First-principles data

| compound | space group | system | method | remark | result |
|---|---|---|---|---|---|
| the aqueous cleavage of the Si-O bond of Si(OH)2-O in the ring Si(OH)2O(SiH2O)2 (a cluster model of strained SiO2) by HF2⁻ with NH4⁺ | - | 3 further explicit waters, etchant at 1 mol/L, its parts already together, associative path | PBE0-D3(BJ)/SMD//B3LYP-D4 | this method missed its lab check | Gibbs energy change ΔG for forming the prereaction complex from the separated reactants at 25 °C 6.3 kJ mol⁻¹; activation free energy ΔG‡ from the isolated reactants to TS1 at 25 °C (H transfer with formation of the Si-F bond) 42.1 kJ mol⁻¹; Gibbs free energy change for forming the intermediate adduct from the separated reactants at 25 °C 26.7 kJ mol⁻¹; ΔG‡ of TS2 (Si–O scission with 2 H transfers, 25 °C) measured from the separated reactants 52.6 kJ mol⁻¹; product-complex free energy at 25 °C, referenced to the free reactants -7.7 kJ mol⁻¹ |
| short-circuited TiN(111)/wz-AlN(0001)/TiN(111) heterostructure with each electrode terminated by its Ti plane | - | 8 cation planes thick, rock-salt TiN strained to fit the film, abrupt single-domain model, with 1/3 N removed for each outermost cation at its top interface, polarized toward the top interface | spin-polarized r2SCAN+rVV10 on geometries relaxed without spin | the same calculation in HSE06 missed its lab check; sensitive to spin | Schottky barrier for electrons Φ<sub>Bn</sub> (P away from the contact) 2.29 eV; E<sub>C</sub> − E<sub>F</sub> at the interface that the polarisation points towards 1.91 eV; Schottky barrier for holes Φ<sub>Bp</sub> (P away from the contact) 2.64 eV; hole injection barrier at the electrode to which the polarization points 3.02 eV |
| O dangling bond with a single Si backbond near the SiO<sub>2</sub>/Si-strained Si<sub>0.5</sub>Ge<sub>0.5</sub>(001) interface | - | 5.3 Å into the amorphous SiO2 from interface 1, total charge 0, reaction: O-H + H′2 → O-H′ + HH′ | r2SCAN | one path at one site in one model; the reactants have a lower arrangement; the products have a lower arrangement; only H's modes are counted; the same calculation in HSE06 missed its lab check | zero-point energy correction to the forward activation energy, with hydrogen -0.061 eV; zero-point correction to the forward migration or reaction barrier for ²H -0.043 eV; ΔZPE of the reverse barrier with hydrogen -0.033 eV; zero-point energy correction to the reverse barrier for deuterium -0.024 eV; ZPE correction to the reaction energy (H) -0.028 eV; difference in zero-point energy between products and reactants, with deuterium -0.020 eV |
| β-Si<sub>3</sub>N<sub>4</sub>(0001) (NH<sub>2</sub>: 6.0 nm⁻², NH: 6.0 nm⁻²) | - | band of the antisymmetric Si-N stretch of N bonded to Hf and two Si (one mode per cell) at the reacting site after the step N-H* + N-Hf(NH2)3* → (N)2Hf(NH2)2* + NH3 (earlier: HfCl4 binds at N-H and loses Cl as HCl, then NH3 replaces the grafted group's Cl with NH2, releasing HCl (three times)), in-plane cell area of 1.5 nm² | PBEsol | such values missed their lab check in r2SCAN+rVV10; the product may have lower forms | harmonic normal-mode frequency 1108 cm⁻¹ |
| Ta<sub>2</sub>C | P-3m1, #164 | diffusion of interstitial gallium | optB86b-vdW on r2SCAN geometries | not checked against measurements | migration energy in the (001) plane 3.61 eV; upper bound on the migration barrier for three-dimensional diffusion 3.93 eV; dissolution energy of Ga at the rate-limiting saddle point (reference: bulk gallium) 8.18 eV |
| bulk Ge (Fd-3m) containing Zn_Ge defects at a site fraction of 0.781% (3.4×10²⁰ cm⁻³) | - | periodic arrangement of neutral dopant atoms, undoped bulk r2SCAN cell dimensions, without spin-orbit coupling, E<sub>CBM</sub> evaluated at L | LAK on r2SCAN geometries | the same calculation in HSE06 missed its lab check | calculated E<sub>g</sub>(doped) − E<sub>g</sub>(undoped), taken between host-like band edges -0.104 eV |
| the reactant complex of the gas-phase protolysis Al(NH2)2F + NH3 → Al(NH2)3 + HF | - | singlet | ωB97M-V//ωB97X-D3(BJ) | not checked against measurements | relative enthalpy at 298 K (vs. separated reactants) -100.8 kJ mol⁻¹ |
| HfO2/SiO2 on Si(001) | - | interstitial O (charge 0; 0.8 Å into the Si from the Si/SiO2 interface at the channel's upper face; nearest its centre are O at 0.0 Å, Si at 1.6 Å and Si at 1.6 Å) in a stack | PBEsol on HSE06 geometries | atoms' shifts narrowly missed their lab check; one small model of the interface | defect-induced chemical shift of the silicon 2p binding energy (initial state, one atom, lower-valued of 2 environments at 3.2 Å from the defect centre) -0.14 eV; change in Si 2p binding energy on introducing the defect (initial-state model, single atom, higher in value of 2 kinds of site 3.2 Å from the defect centre) -0.05 eV; mean initial-state Si 2p core-electron binding energy shift (ΔCEBE) induced by the defect on 2 atoms lying 3.4 Å from its centre -0.07 eV; mean initial-state O 1s core-electron binding energy shift (ΔCEBE) induced by the defect on 2 atoms lying 3.5 Å from its centre 0.03 eV; defect-induced Si 2p BE shift in the initial-state approximation (one atom, 3.8 Å from the defect center) 0.02 eV; mean initial-state Si 2p core-electron binding energy shift (ΔCEBE) induced by the defect on 3 atoms lying 3.9 Å from its centre 0.06 eV |
| A-type La<sub>2</sub>O<sub>3</sub> | - | oxygen interstitial (O<sub>i</sub>), spin-polarized, total moment 0 μB at charge state 0 and 1 μB at charge state -1, not the lowest-energy structure but a metastable one at charge state 0 | HISS | a lower electronic state was found; one charge is never the lowest (negative U); one vibration describes it poorly; such values missed their lab check | Huang–Rhys factor on the q = 0 potential energy surface, starting from the q = -1 structure 52; effective phonon energy at charge 0, 0/-1 configuration coordinate 66 meV; effective phonon energy at charge -1, 0/-1 configuration coordinate 21 meV |
| tetragonal SrTiO3 | I4/mcm | Ru on Ti's site, net spin 3 μB at charge +1 and 2 μB at charge 0 | HISS | depends on the cell's size; may include a distortion of the host itself; this method missed its lab check | (+/0) charge transition level above the VBM 2.13 eV; donor ionization energy (+/0) 1.93 eV |
| pristine Mo(110) | - | band of the antisymmetric C-H stretch of CH3 bonded to three Mo (one mode per cell) at the reacting site after the step GaMe3 → GaMe2* + Me*, in-plane cell area of 1.1 nm² | r2SCAN+rVV10 | the product may have lower forms | avg. bond length (stretching bonds) 1.123 angstrom; Cartesian interatomic force constant along the bond 23.2 eV/Å² |
| In replacing Hf near the interface of an amorphous HfO<sub>2</sub> layer on amorphous InGa<sub>3</sub>Zn<sub>2</sub>O<sub>8</sub> | - | z = 2.2 Å into a-HfO<sub>2</sub> (z = 0 at interface 2), bonding neighbors: 6 O | r2SCAN | one site in one model; shallow levels aren't counted | stable charge state at the a-InGa<sub>3</sub>Zn<sub>2</sub>O<sub>8</sub> VBM 0.00 e; defect charge state with the Fermi level at the conduction band edge of amorphous InGa<sub>3</sub>Zn<sub>2</sub>O<sub>8</sub> -1 e |